La2Rh4PtBi3 intermetallic (P-4m2, #115) was studied in DFT-PBEsol, where its density of electronic states g(E) within roughly 0.2 eV on either side of the Fermi level equals 0.490 states/eV per atom, its Hill-averaged shear modulus GH equals 28.59 GPa, its VRH Young's modulus equals 79.24 GPa, its second-order elastic constant C11 equals 141.8 GPa, its second-order elastic constant C12 equals 104.7 GPa and its second-order elastic constant C13 equals 99.25 GPa.
LiNiGa6 intermetallic (P4/mmm, #123) was studied in DFT (r2SCAN), where its mean atomic volume equals 17.1 Å3/atom.
lithium silver iodide (Li3AgI4) (Pc, #7) was studied in PBEsol+D3(BJ), where its average electron effective mass equals 0.31 m0.
TaAu3 intermetallic (P-6m2, #187) was studied in hybrid DFT (HSE06), where its Debye temperature from elastic constants equals 194.6 K.
Within PET-OMat-S (machine-learned potential), VIr2Co intermetallic (Pmmn, #59) (remark: without LO-TO splitting) is found to have a maximum zone-center phonon frequency (no LO-TO splitting) of 278 cm⁻¹.
Within DFT-PBEsol, strontium calcium manganese arsenide (SrCaMn8As4) (P2/m, #10) (remark: doubtful) is found to have a net magnetization of 0.25 μ_B/atom.
Y2PdAu3Ga4 (P-4m2) was studied in DFT (r2SCAN), where its ΔHf equals -0.73 eV/atom.
Within mTASK, Sr4Ga6O12S (I-43m, #217) is found to have a theoretical band gap Eg of 5.17 eV.
molybdenum manganese iridium germanide (MoMnIrGe) (F-43m, #216) was studied in WC (remark: doubtful), where its density of electronic states g(E) within roughly 0.2 eV on either side of the Fermi level equals 0.327 states/eV per atom, its Fermi-surface average of vF equals 3.440 10⁵ m/s, its spin polarization near the Fermi level equals 45.83 % and its maximum spin magnetic moment on a single atom equals 2.608 μ_B.
Within SevenNet-0 (machine-learned potential), Fe5Ga2Si (I4/mmm) (+0.75% biaxial strain in the (001) plane) is found to have an E(ε) − E(0) of 0.501 meV atom⁻¹ and a ⟨σ∥⟩ (tension positive) of 0.949 GPa.
hafnium iridium germanide (HfIr6Ge6) (P6/mmm, #191) was studied in DFT (r2SCAN), where its ΔHf equals -0.22 eV/atom.
Within SevenNet-0 (machine-learned potential), MoCo7 intermetallic (Pmmm, #47) is found to have a softest optical mode frequency at q = 0 (negative if unstable) of 101.6 cm⁻¹.
Within DFT-PBEsol, lutetium(III) selenide (R-3, #148) is found to have a ΔHf of -1.78 eV/atom.
PbCdSTe (R3m, #160) was studied in DFT-PBEsol, where its theoretical band gap Eg equals 0.00 eV.
Within DFT (r2SCAN), CdHg3MgSe5 (C222) is found to have a mean atomic volume of 28.8 Å3/atom.
Ba8InN4 (R-3m) was studied in PET-OMat-S (machine-learned potential) (remark: without LO-TO splitting), where its maximum zone-center phonon frequency (no LO-TO splitting) equals 310 cm⁻¹.
Within DFT-PBEsol, sodium ruthenium oxide (NaRuO3) (R-3c, #167) (remark: not the ground state; doubtful) is found to have a mean atomic volume of 10.7 Å3/atom.
zirconium vanadium nitride (ZrVN2) (P3m1, #156) was studied in DFT (r2SCAN), where its density of electronic states g(E) within roughly 0.4 eV on either side of the Fermi level equals 0.576 states/eV per atom.
Within rev-vdW-DF2, titanium tungsten oxide (TiW2O8) (P-3m1, #164) (in the ZrW2O8 lattice) is found to have an average electron effective mass of 0.97 m0.
calcium copper oxide (Ca3Cu2O5) (Immm, #71) (+1% biaxial (010) strain at constant perpendicular cell length) was studied in DFT (LDA), where its density of electronic states g(E) within roughly 0.2 eV on either side of the Fermi level equals 0.237 states/eV per atom.
Within hybrid DFT (HSE06), lanthanum tantalum niobium oxide (La2TaNbO8) (P2, #3) is found to have a mean atomic volume of 13.7 Å3/atom.
CdMnSSe (Pmm2) (spins ferromagnetic) was studied in DFT-PBEsol, where its mean atomic volume equals 24.6 Å3/atom.
Within hybrid DFT (HSE06), iron gallium nitride (Fe6Ga2N) (P4/mmm, #123) ((001) in-plane biaxial strain of +0.8%) is found to have a maximum spin magnetic moment on a single atom of 2.870 μ_B.
Within SevenNet-l3i5 (machine-learned potential), nickel chromium tin oxide (NiCr2SnO6) (R3, #146) ((11-20) in-plane biaxial strain of +1.5%) is found to have a mean atomic volume of 11.0 Å3/atom.